{"compound": "a-InGaZnO₄ at a low density of 4.75 g/cm³", "system": "O atom (of a hydroxyl; neighbours In at 2.20 Å (which has 4 O), In at 2.25 Å (5 O), In at 2.34 Å (6 O); H at 0.972 Å; 0.97 Å from the defect) at interstitial H (charge +1; as a hydroxyl; nearest metals In at 2.5 Å, In at 2.6 Å, In at 2.7 Å, Zn at 2.9 Å and Ga at 3.2 Å), broadened by 1 eV, energy scale aligned to the experimental peak of ZnO", "method": "r2SCAN with half a core hole", "remark": "not checked against measurements; a learned potential made the glass", "O K-edge absorption cross section at the 1st of 2 peaks [Mb]": 1.06, "absolute height of the 2nd of 2 peaks in the oxygen K-edge absorption spectrum [Mb]": 1.17}
{"compound": "amorphous indium-gallium oxide (3:1 In:Ga)", "system": "O atom (neighbours In at 2.12 Å (which has 6 O), In at 2.17 Å (6 O), In at 2.20 Å (5 O), In at 2.24 Å (7 O)), pristine, quenched model 6, 1 eV broadening, energies calibrated against the measured ZnO peak", "method": "r2SCAN with half a core hole", "remark": "not checked against measurements; a learned potential made the glass", "O K-edge absorption cross section at the 1st of 3 peaks [Mb]": 1.27, "absolute height of the 2nd of 3 peaks in the oxygen K-edge absorption spectrum [Mb]": 1.08, "σ_peak (O K-edge XAS, peak 3 of 3) [Mb]": 1.01}
{"compound": "amorphous gallium-zinc oxide (1:1 Ga:Zn)", "system": "O atom (neighbours Ga at 1.93 Å (which has 4 O), Ga at 1.94 Å (4 O), Ga at 1.97 Å (4 O), Zn at 2.20 Å (4 O); 1.89 Å from the defect) at an O vacancy (charge +2; the missing O was bonded to 2 Ga and 1 Zn; nearest metals Ga at 1.7 Å, Ga at 2.0 Å, Zn at 2.3 Å, Ga at 2.6 Å and Ga at 2.7 Å), broadened by 1 eV, energy scale aligned to the experimental peak of ZnO", "method": "LAK with a full core hole on r2SCAN geometries", "remark": "not checked against measurements; a learned potential made the glass", "O K-edge absorption cross section at the 1st of 3 peaks [Mb]": 1.32, "absolute height of the 2nd of 3 peaks in the oxygen K-edge absorption spectrum [Mb]": 1.06, "σ_peak (O K-edge XAS, peak 3 of 3) [Mb]": 0.48}
{"compound": "amorphous gallium-zinc oxide (2:1 Ga:Zn)", "system": "O atom (neighbours Ga at 1.86 Å (which has 4 O), Zn at 1.99 Å (4 O), Zn at 2.00 Å (4 O), Zn at 2.09 Å (4 O)), pristine, quenched model 1, 1 eV broadening, energies calibrated against the measured ZnO peak", "method": "LAK with a full core hole on r2SCAN geometries", "remark": "not checked against measurements; a learned potential made the glass", "O K-edge absorption cross section at the 1st of 3 peaks [Mb]": 1.29, "absolute height of the 2nd of 3 peaks in the oxygen K-edge absorption spectrum [Mb]": 0.95, "σ_peak (O K-edge XAS, peak 3 of 3) [Mb]": 0.35}